{"compound": "bare Si(100), with buckled dimers (p(2×2))", "system": "one impact of a neutral 50 eV Ne atom, incident along the normal, on a line that passes 1.79 Å from Si at the top and 0.84 Å from Si 1.4 Å below the top, slab at 0 K", "method": "PBEsol on r²SCAN geometries", "remark": "not checked against measurements; not converged with the k-mesh; one trajectory, not a mean", "lasting ΔE: relaxed slab with Ne and whatever it lost, at rest, minus pristine slab and free Ne [eV]": 7.77}